rigid-ion Morse (force field) gives rutile SnO2 (P42/mnm) (+2.4% shear strain between [100] and [001]) a strain energy of 2.707 meV/atom and a shear stress of 3.002 GPa.
SevenNet-l3i5 (machine-learned potential) gives monoclinic NaKH₂O₂ (Pm) a V/N of 14.6 Å³/atom.
PET-OMAD-S (machine-learned potential) gives monoclinic SnPSe₃ (P2₁/c) a formation energy from the elements of -0.25 eV atom⁻¹.
GGA-PBEsol predicts that a two-dimensional structure of VSnS₄ (in the NbSnS₄ lattice) has a minimum optical phonon frequency ω_min at the Γ point (imaginary modes negative) of -181.0 cm⁻¹.
PET-OMat-S (machine-learned potential) predicts that tetragonal STO (uniaxial strain ∥ [001]: +2%) has a strain energy of 3.399 meV/atom and a uniaxial tensile stress (negative in compression) of 4.398 GPa.
GGA-PBE gives orthorhombic MnFe₂Pd₂Ni₇ (Pmm2) (uniaxial strain ∥ [010]: -1.6%) a V/N of 12.0 Å³/atom.
GGA-PBEsol gives Ga7PAs6 (R3) (remark: without LO-TO splitting) a maximum zone-center phonon frequency (no LO-TO splitting) of 348 cm⁻¹.
r2SCAN meta-GGA predicts that orthorhombic TaNbN₂ (Pmma) has a longest Ta–X distance (X = first-shell neighbor) of 2.214 Å.
r2SCAN meta-GGA predicts that rhombohedral Pb₅C₄Ge (R3m) (remark: doubtful: it includes the strain energy of another functional's geometry) has a formation energy from the elements of 1.25 eV atom⁻¹.
GGA-PBEsol predicts that trigonal Ga₂Al₄NAs₅ (P3m1) has an a-axis length of 3.893 Å, a lattice parameter c of 19.07 Å, a density ρ of 4.220 g/cm3 and a mean NN distance of 2.316 Å.
PBE+D3(BJ) gives rhombohedral Zn₂InAl₃O₈ (R3̄m) a computed E_g^dir of 2.976 eV.
GGA-PBE predicts that a two-dimensional structure of arsenic (As) has an a-axis length of 3.685 Å, a lattice constant b of 4.769 Å, a mean NN distance of 2.495 Å and a thickness d from the bottommost to the topmost atom of 2.400 Å.
MACE-MPA-0 (machine-learned potential) predicts that trigonal Cd₂AsCl (P3m1) (uniaxial strain ∥ [0001]: -2%) (remark: doubtful: it relaxed to a cell whose proportions differ from the given one's by over 8%) has a V/N of 31.5 Å³/atom.
GGA-PBE predicts that tetragonal FeMn₂CSn (P4/mmm) (uniaxial strain ∥ [100]: -1.5%) has a V/N of 11.6 Å³/atom.
SevenNet-0 (machine-learned potential) gives Ir2RuCuAl8 (Cmmm) (remark: without LO-TO splitting) a maximum zone-center phonon frequency (no LO-TO splitting) of 360 cm⁻¹.
PET-OMAD-S+D3(BJ) (machine-learned potential) gives trigonal WMoSe₄ (P3̄m1) ((0001) plane strained biaxially by +3%) a strain energy of 24.59 meV/atom and an average in-plane stress (tensile positive) of 6.679 GPa.
DFT-LDA predicts that monoclinic CaTi₂S₄ (C2/m) (remark: doubtful: it includes the strain energy of another functional's geometry) has a formation energy from the elements of -1.76 eV atom⁻¹.
GGA-PBE predicts that trigonal Zn₂SSe (P3m1) ((0001) plane strained biaxially by -1.5%) has a hole effective mass m_h* harmonically averaged over directions of 0.321 mₑ, a strain energy of 4.408 meV/atom and an average in-plane stress (tensile positive) of -2.037 GPa.
PET-OMat-S (machine-learned potential) predicts that ScGaB2N4 (P-42m) has an arithmetic mean of the Voigt and Reuss shear moduli of 48.56 GPa, a Young's modulus (Voigt–Reuss–Hill average) of 135.5 GPa, a c11 of 296.5 GPa, a c12 of 161.4 GPa, a c13 of 156.7 GPa and a c33 of 425.9 GPa.
DFT-LDA gives a two-dimensional structure of Hf₂Te₃S₃ (+2% in-plane biaxial strain) a density of electronic states g(E) within roughly 0.2 eV on either side of the Fermi level of 0.215 states/eV per atom.
MACE-MPA-0 (machine-learned potential) predicts that monoclinic GeWO₅ (Pm) has a V/N of 12.0 Å³/atom.
SevenNet-0 (machine-learned potential) gives trigonal Hg₂Zn₂S₃Se (P3m1) a formation energy from the elements of -0.44 eV atom⁻¹.
EAM (force field) predicts that trigonal Cu₂Al₃ (P3̄m1) ((0001) plane strained biaxially by -0.8%) has a V/N of 15.8 Å³/atom.
DFT-LDA gives rhombohedral CdInAlO₄ (R3m) ((0001) plane strained biaxially by -0.75%) a V/N of 11.9 Å³/atom.
SevenNet-0 (machine-learned potential) gives ZnGe2O5 (P-1) (remark: without LO-TO splitting) a maximum zone-center phonon frequency (no LO-TO splitting) of 795 cm⁻¹.
GGA-PBEsol gives rhombohedral Zr₄C₃N (R3̄m) an a-axis length of 3.286 Å, a lattice parameter c of 32.12 Å, a density ρ of 6.883 g/cm3 and a mean NN distance of 2.300 Å.
DFT-LDA predicts that tetragonal Ge₂SSe (P4/mmm) has a minimum optical phonon frequency ω_min at the Γ point (imaginary modes negative) of -101.8 cm⁻¹.
GGA-PBE gives trigonal AuCrTe₂ (P3̄m1) ((112̄0) plane strained biaxially by -2%) a strain along the (112̄0) plane normal of 2.652 %.
DFT-LDA predicts that gamma-triphosphorus pentanitride ((001) plane strained biaxially by -2.4%) has a longest N–X distance (X = first-shell neighbor) of 1.714 Å and a strain along the (001) plane normal of 0.800 %.
r2SCAN meta-GGA predicts that Ca4Bi2O (I4/mmm) (remark: without LO-TO splitting) has a maximum zone-center phonon frequency (no LO-TO splitting) of 316 cm⁻¹.
GGA-PBE predicts that trigonal AuNiPdSn (P3m1) ((112̄0) plane strained biaxially by -1%) has a V/N of 18.7 Å³/atom.
r2SCAN meta-GGA gives ζ′-Au₅Sn ((0001) plane strained biaxially by +1.5%) a density of electronic states g(E) within roughly 0.2 eV on either side of the Fermi level of 0.291 states/eV per atom.